Task: estimate the DFT-r2SCAN result for the wurtzite polymorph of AlN with P substituting for 8.33 of every 100 anions (stress-free conditions, Al48P4N44 computational cell, concerted polarization reversal of the whole cell via the layered hexagonal geometry) (remark: the same calculation in r2SCAN+rVV10 missed its lab check; real films switch at far lower fields).
Answer: homogeneous-switching coercive field from the path's steepest slope, forward 41.8 MV/cm and ideal coercive field from the steepest point of the switching energy profile, backward 41.8 MV/cm

Q: What does DFT (LDA) give for HfO2 in the polar orthorhombic Pca2_1 structure with Ca replacing 3.12% of the cations and O vacancies on 1.56% (compensating) and 3.12% (uncompensated) of the O sites (stress-free, one SQS (Hf31CaO61), homogeneous switching, polar layers become spacers and spacers become polar) (remark: the same calculation in r2SCAN+rVV10 missed its lab check; real films switch at far lower fields)?
A: The homogeneous-switching coercive field from the path's steepest slope, forward is 14.9 MV/cm and the ideal coercive field from the steepest point of the switching energy profile, backward is 8.9 MV/cm.

Q: What does DFT-PBEsol give for Li-Hf co-doped wurtzite AlN with 4.17% Li and 8.33% Hf on the cation sites (no applied stress, one quasirandom Al42Hf4Li2N48 supercell, single-domain homogeneous reversal by way of the h-BN-type structure) (remark: the same calculation in r2SCAN+rVV10 missed its lab check; real films switch at far lower fields)?
A: The homogeneous-switching coercive field from the path's steepest slope, forward is 18.7 MV/cm and the ideal coercive field from the steepest point of the switching energy profile, backward is 18.5 MV/cm.

Task: estimate the DFT-r2SCAN result for Pca2₁ Hf0.5Zr0.5O2 with 12.5% Sc on cation sites, compensated by vacancies on 3.12% of O sites (biaxially strained (0%) (001) film, single Hf14Zr14Sc4O62 SQS, coherent polarization reversal through the tetragonal structure) (remark: the same calculation in r2SCAN+rVV10 missed its lab check; real films switch at far lower fields).
Answer: homogeneous-switching coercive field from the path's steepest slope, forward 6.3 MV/cm and ideal coercive field from the steepest point of the switching energy profile, backward 5.6 MV/cm

Task: estimate the r2SCAN+rVV10 result for Pca2₁ ZrO2 with 6.25% Er on cation sites, compensated by vacancies on 1.56% of O sites ((111) film, -2% biaxial strain, Zr30Er2O63 SQS cell, homogeneous polarization switching via Pbcm with O crossing the cation planes) (remark: this method missed its lab check; real films switch at far lower fields).
Answer: homogeneous-switching coercive field from the path's steepest slope, forward 14.2 MV/cm and ideal coercive field from the steepest point of the switching energy profile, backward 12.6 MV/cm

Q: What does DFT-PBEsol give for polar orthorhombic (Pca21) HfO2 with Sc on 6.25% of the cation sites and compensating vacancies on 1.56% of the O sites ((001) film at +2% biaxial strain, one quasi-random Hf30Sc2O63 cell, uniform polarization reversal with oxygen crossing the cation planes, through Pbcm) (remark: the same calculation in r2SCAN+rVV10 missed its lab check; real films switch at far lower fields)?
A: The homogeneous-switching coercive field from the path's steepest slope, forward is 17.7 MV/cm and the ideal coercive field from the steepest point of the switching energy profile, backward is 17.5 MV/cm.

Q: What does r2SCAN+rVV10 give for Hf0.5Zr0.5O2:Sn (Pca2₁, Sn on 6.25% of cation sites) (Hf15Zr15Sn2O64 SQS (one configuration), (111) film strained biaxially by -2%, collective polarization reversal with role reversal of polar and spacer layers) (remark: this method missed its lab check; real films switch at far lower fields)?
A: The homogeneous-switching coercive field from the path's steepest slope, forward is 11.3 MV/cm and the ideal coercive field from the steepest point of the switching energy profile, backward is 10.8 MV/cm.

Q: What does DFT-PBEsol give for wurtzite AlN with Si on 6.25% of the cation sites and compensating vacancies on 2.08% of the cation sites ((0001) film at +1% biaxial strain, one quasi-random Al44Si3N48 cell, uniform polarization reversal through the layered hexagonal structure) (remark: the same calculation in r2SCAN+rVV10 missed its lab check; real films switch at far lower fields)?
A: The homogeneous-switching coercive field from the path's steepest slope, forward is 29.5 MV/cm and the ideal coercive field from the steepest point of the switching energy profile, backward is 29.5 MV/cm.

Q: What does DFT (LDA) give for polar orthorhombic (Pca21) Hf0.5Zr0.5O2 (biaxially strained (-1%) (011) film, single Hf16Zr16O64 SQS, coherent polarization reversal through the tetragonal structure) (remark: the same calculation in r2SCAN+rVV10 missed its lab check; real films switch at far lower fields)?
A: The homogeneous-switching coercive field from the path's steepest slope, forward is 14.3 MV/cm and the ideal coercive field from the steepest point of the switching energy profile, backward is 14.3 MV/cm.

Q: What does DFT-r2SCAN give for Hf0.5Zr0.5O2 in the polar orthorhombic Pca2_1 structure with Sr replacing 3.12% of the cations and O vacancies on 1.56% (compensating) and 1.56% (uncompensated) of the O sites (stress-free, one SQS (Zr16Hf15SrO62), homogeneous switching, polar layers become spacers and spacers become polar) (remark: the same calculation in r2SCAN+rVV10 missed its lab check; real films switch at far lower fields)?
A: The homogeneous-switching coercive field from the path's steepest slope, forward is 9.9 MV/cm and the ideal coercive field from the steepest point of the switching energy profile, backward is 8.6 MV/cm.

Q: What does DFT-r2SCAN give for HfO2:Ti (Pca2₁, Ti on 12.5% of cation sites) (Hf28Ti4O64 SQS (one configuration), (111) film strained biaxially by +2%, collective polarization reversal with role reversal of polar and spacer layers) (remark: the same calculation in r2SCAN+rVV10 missed its lab check; real films switch at far lower fields)?
A: The homogeneous-switching coercive field from the path's steepest slope, forward is 6.7 MV/cm and the ideal coercive field from the steepest point of the switching energy profile, backward is 7.4 MV/cm.

Q: What does DFT-r2SCAN give for the polar Pca2₁ phase of ZrO2 with 3.12 cat.% Si and 3.12 cat.% Ti (stress-free, one SQS (Zr30SiTiO64), homogeneous switching, polar layers become spacers and spacers become polar) (remark: the same calculation in r2SCAN+rVV10 missed its lab check; the polar phase is strongly distorted; real films switch at far lower fields)?
A: The homogeneous-switching coercive field from the path's steepest slope, forward is 2.5 MV/cm and the ideal coercive field from the steepest point of the switching energy profile, backward is 2.7 MV/cm.

Q: What does DFT (LDA) give for Pca2₁ Hf0.5Zr0.5O2 with 6.25% Ca on cation sites, compensated by vacancies on 3.12% of O sites ((111) film, -2% biaxial strain, Hf15Zr15Ca2O62 SQS cell, homogeneous polarization switching via Pbcm with O crossing the cation planes) (remark: the same calculation in r2SCAN+rVV10 missed its lab check; real films switch at far lower fields)?
A: The homogeneous-switching coercive field from the path's steepest slope, forward is 16.6 MV/cm and the ideal coercive field from the steepest point of the switching energy profile, backward is 18.7 MV/cm.

Task: estimate the r2SCAN+rVV10 result for Na-Y co-doped wurtzite ZnO with 8.33% Na and 8.33% Y on the cation sites (no applied stress, one quasirandom Zn40Na4Y4O48 supercell, single-domain homogeneous reversal by way of the h-BN-type structure) (remark: this method missed its lab check; real films switch at far lower fields).
Answer: homogeneous-switching coercive field from the path's steepest slope, forward 10.6 MV/cm and ideal coercive field from the steepest point of the switching energy profile, backward 10.3 MV/cm

Task: estimate the DFT-PBEsol result for the polar Pca2₁ phase of ZrO2 with 3.12 cat.% Sr and 3.12 cat.% W (fully relaxed, one Zr30SrWO64 SQS, uniform shift-across (SA) switching path through Pbcm, O passing through the cation planes) (remark: the same calculation in r2SCAN+rVV10 missed its lab check; real films switch at far lower fields).
Answer: homogeneous-switching coercive field from the path's steepest slope, forward 14.8 MV/cm and ideal coercive field from the steepest point of the switching energy profile, backward 16.1 MV/cm

Q: What does DFT-r2SCAN give for Pca2₁ HfO2 with 6.25% La on cation sites, compensated by vacancies on 1.56% of O sites (Hf30La2O63 SQS (one configuration), (001) film strained biaxially by -2%, collective polarization reversal with role reversal of polar and spacer layers) (remark: the same calculation in r2SCAN+rVV10 missed its lab check; real films switch at far lower fields)?
A: The homogeneous-switching coercive field from the path's steepest slope, forward is 15.5 MV/cm and the ideal coercive field from the steepest point of the switching energy profile, backward is 7.6 MV/cm.

Q: What does DFT-r2SCAN give for polar orthorhombic (Pca21) Hf0.5Zr0.5O2 with La on 3.12% of the cation sites, Gd on 3.12% of the cation sites and compensating vacancies on 1.56% of the O sites (stress-free, one quasi-random Hf15Zr15LaGdO63 cell, uniform polarization reversal with oxygen crossing the cation planes, through Pbcm) (remark: the same calculation in r2SCAN+rVV10 missed its lab check; real films switch at far lower fields)?
A: The homogeneous-switching coercive field from the path's steepest slope, forward is 16.9 MV/cm and the ideal coercive field from the steepest point of the switching energy profile, backward is 17.2 MV/cm.

Q: What does DFT (LDA) give for oxygen-deficient ferroelectric o-phase ZrO2 (Pca2_1), uncompensated, O-site vacancy fraction 3.12% ((111) film, +2% biaxial, Zr32O62 cell, uniform reversal (polar and spacer layers interchange)) (remark: the same calculation in r2SCAN+rVV10 missed its lab check; real films switch at far lower fields)?
A: The homogeneous-switching coercive field from the path's steepest slope, forward is 9.1 MV/cm and the ideal coercive field from the steepest point of the switching energy profile, backward is 5.5 MV/cm.

Task: estimate the DFT (LDA) result for Pca2₁ ZrO2 with 6.25% In on cation sites, compensated by vacancies on 1.56% of O sites (Zr30In2O63 SQS (one configuration), (111) film strained biaxially by 0%, collective polarization reversal with role reversal of polar and spacer layers) (remark: the same calculation in r2SCAN+rVV10 missed its lab check; real films switch at far lower fields).
Answer: homogeneous-switching coercive field from the path's steepest slope, forward 8.6 MV/cm and ideal coercive field from the steepest point of the switching energy profile, backward 7.3 MV/cm

Q: What does DFT-PBEsol give for Na-Y co-doped wurtzite ZnO with 4.17% Na and 4.17% Y on the cation sites (no applied stress, one quasirandom Zn44Na2Y2O48 supercell, single-domain homogeneous reversal by way of the h-BN-type structure) (remark: the same calculation in r2SCAN+rVV10 missed its lab check; real films switch at far lower fields)?
A: The homogeneous-switching coercive field from the path's steepest slope, forward is 15.6 MV/cm and the ideal coercive field from the steepest point of the switching energy profile, backward is 15.4 MV/cm.